PBEsol predicts that Na2Se (sodium selenide) [Fdd2] (remark: without LO-TO splitting) has a highest optical phonon frequency at Γ of 215 cm^-1. PBEsol predicts that PbSn4SeTe4 [I4mm] (+2% biaxial strain in the (100) plane) (remark: without LO-TO splitting) has a highest optical phonon frequency at Γ of 130 cm^-1. PET-OMAD-S (machine-learned potential) gives InAl5As3P3 [P3m1] (-3% biaxial strain in the (0001) plane) (remark: without LO-TO splitting) a highest optical phonon frequency at Γ of 454 cm^-1. r²SCAN predicts that CaLaCu2As2 (calcium lanthanum copper arsenide) [P-3m1] (on the lattice of CaLaPd2As2) (remark: without LO-TO splitting) has a highest optical phonon frequency at Γ of 195 cm^-1. MEAM (force field) gives D022 VPd3 (+1% biaxial strain in the (001) plane) (remark: without LO-TO splitting) a highest optical phonon frequency at Γ of 271 cm^-1. HSE06 gives intermetallic AgMg3Zn2 [Amm2] (remark: without LO-TO splitting) a highest optical phonon frequency at Γ of 280 cm^-1. PBEsol predicts that Ti3Pt3Ge2Si [I-4m2] (remark: without LO-TO splitting) has a highest optical phonon frequency at Γ of 334 cm^-1. PBEsol gives Zn4InGaO7 [P63/mmc] (-1.2% biaxial strain in the (0001) plane) (remark: without LO-TO splitting) a highest optical phonon frequency at Γ of 623 cm^-1. r2SCAN+D3(BJ) predicts that Ge2SnS3Se3 [P3m1] (remark: without LO-TO splitting) has a highest optical phonon frequency at Γ of 371 cm^-1. r2SCAN+D3(BJ) gives ordered Zr0.5Ti0.5Te2 [P2/m] (+1.8% shear strain between [010] and [100]) (remark: without LO-TO splitting) a highest optical phonon frequency at Γ of 250 cm^-1. PBEsol predicts that α2-Ti3Al (remark: without LO-TO splitting) has a highest optical phonon frequency at Γ of 322 cm^-1. r²SCAN gives intermetallic Mn5Fe [P-62m] (+1.12% shear strain between [11-20] and [1-100]) (remark: without LO-TO splitting) a highest optical phonon frequency at Γ of 293 cm^-1.